Computed values

[ωB97X-D3(BJ)] gas-phase ligand exchange SiH3N(CH3)2 + SiH(CH3)3 → SiH4 + Si(CH3)3(N(CH3)2): reaction entropy at 298 K and 1 bar = -22.3 J/(mol K), zero-point contribution to the reaction enthalpy = -4.5 kJ/mol
[HISS] alpha-aluminum oxide, Re_Al defect, net spin 2 μB at charge +2 and 3 μB at charge +1: mass-weighted displacement ΔQ between the charge states (+2/+1) = 1.08 amu^½ Å, largest displacement of an atom between the charge states (+2/+1) = 0.11 Å
[r²SCAN ΔSCF on r²SCAN+rVV10 geometries] hydroxylated (0001) surface of wurtzite ZnO with 5.6 bridging OH groups per nm², surface Zn atom (bonded to 3 O, and to N of the adsorbate; 1.1 Å below the adsorbate-free surface's top heavy atom) beside the adsorbed product of the step O-Sn(NMe2)3* + H2O → O-Sn(NMe2)2(OH)* + HNMe2 (earlier: Sn(NMe2)4 binds at O-H and loses NMe2 as HNMe2), coverage 0.92 per nm² (remark: its lab check passed, but had no case like this; the slab has an unscreened polarization field; the product may have lower forms): final-state (screening) part of the Zn 2p3/2 shift (relative to the substrate's own line) = 0.02 eV
[rev-vdW-DF2] CH₂NCCH adsorbed on the Al/Cu-terminated (001) surface of η2-CuAl, indexed with b < c < a: zero-point energy change on adsorption = 0.08 eV, net Bader charge on the adsorbate = -1.59 e, work function change on adsorption (one adsorbate per 1.23 nm²) = -0.09 eV, highest harmonic wavenumber of the adsorbate = 3127 cm-1
[PBEsol on HSE06 geometries] diamond cubic Si (Fd-3m), Te on Si's site next to interstitial O, charge +1, spin 1/2, about Cs symmetry, nucleus: Si with 4 Si at 2.35 to 2.36 Å, 3.63 Å from the atom with the most spin, mean of 2 alike (remark: probably depends on the cell's size; rough, as it's sensitive to the k-mesh; the isotropic part lacks core polarization): isotropic ²⁹Si hyperfine coupling a = -12.5 MHz, axial ²⁹Si hyperfine coupling b (A∥ = a + 2b) = -0.44 MHz
[rev-vdW-DF2] stack of two MoSSe monolayers with opposing dipoles (S-Mo-Se/Se-Mo-S) in the AbA BcB arrangement, under a vertical pressure of 4 GPa, sites lettered from the bottom, anions in capitals (remark: not checked against measurements; sensitive to the choice of valence shells): interlayer spacing between the facing atomic planes = 2.868 Å
[DFT-r2SCAN] Mo(110)/a-Al₂O₃/Mo(110) stack with 6.2 extra O atoms per nm², Mo atom (bonded to 10 Mo at 2.58 to 3.23 Å and 1 Ti at 3.02 Å; bonded to the added Ti; in the electrode's outer plane) at Ti on Al's site (2.3 Å into the amorphous Al2O3 from the electrode's outer plane) in a stack (remark: one small model of the interface; the stack has a lower, rebuilt form; includes a wider rearrangement of the stack; atoms move off their sites): Bader charge of Mo (ground state) = -0.07 e
[rev-vdW-DF2] CH₃CH₂OH* + Cl* → CH₃CH₂O* + HCl* on Ir(111) (7.8 Cl/nm² precoverage), 1.03 nm² cell (remark: the barrier may be too high, as the path starts above the reactants' lowest state; the layer rearranges into a higher form than its reference, and a lower one may exist; the search may have missed a lower arrangement of the layer): O-H distance in the transition state (breaking bond) = 1.28 Å, H-Cl distance in the transition state (forming bond) = 1.49 Å, magnitude of the transition state's imaginary frequency (rigid slab) = 367 cm-1, net Bader charge on the adsorbate in the transition state = -0.44 e, zero-point correction to the forward barrier = -0.18 eV
[PBEsol at r²SCAN's lattice] hexagonal La2O3 (P-3m1), Si on La's site, charge -1, Cs symmetry, local vibrational mode: the 2nd highest of 2 (remark: its lab check passed, but had no case like this; the structure may be metastable in r2SCAN): harmonic wavenumber = 627 cm-1
[CCSD(T)//ωB97X-D3(BJ)] the gas-phase protolysis SiH3N(CH3)2 + CH3CH(CH3)OH → SiH2(N(CH3)2)(OCH(CH3)2) + H2: reaction enthalpy at 298 K = -107.9 kJ/mol
[DD-r²SCAN] bixbyite indium(III) oxide, Fᵢ defect, net spin 1 μB at charge 0 and 0 μB at charge -1 (remark: from an extrapolated curve; such values missed their lab check): relaxation energy (charge 0, from the geometry of charge -1) = 1.34 eV
[TASK on r²SCAN geometries] ZnTe (F-43m) with Sb on 3.12% of the Te sites (5.6×10²⁰ cm⁻³), periodic array of neutral dopants, at the undoped r2SCAN+rVV10 lattice, no spin-orbit coupling (remark: the same calculation in HSE06 missed its lab check): calculated change in the band gap (undoped host with as many holes in jellium) = 0.012 eV, rise of the absorption edge (undoped host with as many holes in jellium) = 0.293 eV, optical effective mass (undoped host with as many holes in jellium) = 0.520 m_e, unscreened plasma energy (undoped host with as many holes in jellium) = 1.21 eV
[HSE06 on r²SCAN geometries] amorphous In-Ga-Zn oxide (In:Ga:Zn = 2:1:3), Ga atom (neighbours O at 1.83, 1.93 and 1.93 Å; H at 1.59 Å; nearest metal Zn at 2.80 Å; 1.59 Å from the defect) at an O vacancy holding one H (charge -1; as H on metal; the missing O was bonded to 2 In and 1 Ga; nearest metals Ga at 2.0 Å, In at 2.4 Å, In at 2.4 Å, Zn at 3.1 Å and Ga at 3.1 Å) (remark: such values missed their lab check; a learned potential made the glass; it may ionize in a larger cell; metals trap two of the electrons, and in HSE06 such forms are almost never as stable as charge +1; includes a lasting rearrangement of the glass): quadrupole coupling C_Q of ⁷¹Ga = 26.3 MHz, field-gradient asymmetry η = 0.54
[DFT-r2SCAN] zinc-blende indium phosphide, C_P-P_In complex, charge +1, C3v symmetry, atom: the defect's P, with 1 C and 3 P as neighbours (remark: further local modes may be missing): single-atom (Einstein) wavenumber (stiffest axis, with all other atoms held) = 388 cm-1, single-atom (Einstein) wavenumber (middle axis, with all other atoms held) = 311 cm-1, single-atom (Einstein) wavenumber (softest axis, with all other atoms held) = 311 cm-1
[r²SCAN-D4//ωB97X-D3(BJ)] prereaction complex for gas-phase formation of MoO₂(OH)₂ and HCl from MoO₂(OH)Cl and H₂O by protonolysis, singlet (remark: not checked against measurements): enthalpy at 298 K relative to the separated reactants = -36.3 kJ/mol
[DFT-r2SCAN] an O vacancy near the interface of orthorhombic HfO2(100) on amorphous SiO2, 0.3 Å into the orthorhombic HfO2 from interface 1, at a site bonded to 2 Hf + 1 Si (remark: one site in one model; includes a wider rearrangement of the stack; the same calculation in HSE06 missed its lab check): effective correlation energy U (charge +1) = -1.56 eV, effective correlation energy U (charge 0) = 2.02 eV
[transition-state theory with Eckart tunneling on r²SCAN-D4//ωB97X-D3(BJ)] gas-phase reaction HfCl₃F + HF → HfCl₂F₂ + HCl (remark: the same calculation in ωB97M-V missed its lab check on rates): log10 of the rate constant in cm³ molecule⁻¹ s⁻¹ (100 °C, high-pressure limit) = -10.7, log10 of the rate constant in cm³ molecule⁻¹ s⁻¹ (200 °C, high-pressure limit) = -11.1, log10 of the rate constant in cm³ molecule⁻¹ s⁻¹ (300 °C, high-pressure limit) = -11.4, log10 of the rate constant in cm³ molecule⁻¹ s⁻¹ (400 °C, high-pressure limit) = -11.6
[rev-vdW-DF2] the transition state for diffusion of P into the Al/Ir-terminated IrAl(110) surface, 2.0 P atoms/nm², between its most stable site on the surface and that 2.15 to 4.3 Å deep (remark: a whole plane shifted sideways, so it may depend on the slab's size; the saddle leads to a state with a displaced host atom): largest displacement of a host atom = 1.35 Å, strain energy of the host lattice = 6.07 eV
[DD-PBE0 on HSE06 geometries] carbon (Fd-3m), Be_C-Hᵢ complex, charge 0, spin 1/2, about Cs symmetry, nucleus: C with 4 C at 1.53 to 1.56 Å, 2.41 Å from the atom with the most spin (remark: probably depends on the cell's size): isotropic ¹³C hyperfine coupling a = 13.4 MHz, axial ¹³C hyperfine coupling b (A∥ = a + 2b) = 4.92 MHz, net spin on the atom (in its Voronoi cell) = 0.034 electrons
[RPBE] single Au adatom on 3% biaxially tensile-strained Pt(111) (remark: the same calculation in r2SCAN+rVV10 missed its lab check on metal adatoms; the program warned about an electronic state): adsorption energy from the free atom (negative if bound) = -2.538 eV
[r²SCAN+rVV10] amorphous WO3, reaction W-O + HCl → W-Cl + H-O of one molecule with one W-O bond, at one 1.69 Å bond picked as typical, with the attacked W bonded to 5 O, and the leaving O to 1 W, at the transition state (remark: a learned potential made the glass; its cells are open ones, with large voids; the attacked bond doesn't fully break): imaginary wavenumber with the rest of the glass held still = 693 cm-1, distance from the attacked W to the leaving O = 1.77 Å, distance from the attacked W to the molecule's Cl = 2.81 Å, distance from the molecule's Cl to the transferred H = 1.46 Å, distance from the leaving O to the transferred H = 1.33 Å
[ωB97M-V/C-PCM//B3LYP-D4] aqueous cleavage of the Si-O bond of Si(C(CH3)3)(OH)2-OSiH3 (a cluster model of a low-k film or a silane's monolayer) by water, 3 further explicit waters, in pure water, associative path (remark: this method missed its lab check; the change with temperature is unreliable): log10 of the Eyring rate per bond in s⁻¹ (80 °C, in pure water) = -7.3, log10 of the Eyring rate per bond in s⁻¹ (160 °C, in pure water) = -5.4
[LC-ωPBE-D3(BJ)/SMD//B3LYP-D4] aqueous-phase hydrolysis of the Si-O linkage by H₃O⁺ in the SiF₃-OSiH₃ cluster representing SiO₂, 1 further explicit water, etchant at 1 mol/L, associative path (remark: this method missed its lab check; the change with temperature is unreliable; with so few waters the barrier may be far off): log10 of the Eyring rate per bond in s⁻¹ (80 °C, 1 mol/L of etchant) = -4.5, log10 of the Eyring rate per bond in s⁻¹ (160 °C, 1 mol/L of etchant) = -2.9
[r²SCAN+rVV10] monoclinic arsenic selenide, K_As defect, on the 4e site with 3 Se neighbours at a mean 2.42 Å: distance from the K atom to its nearest neighbour, Se (charge 0) = 3.12 Å, displacement of the K atom from the lattice site (charge 0) = 1.09 Å, distance from the K atom to its nearest neighbour, Se (charge -2) = 3.09 Å, displacement of the K atom from the lattice site (charge -2) = 0.87 Å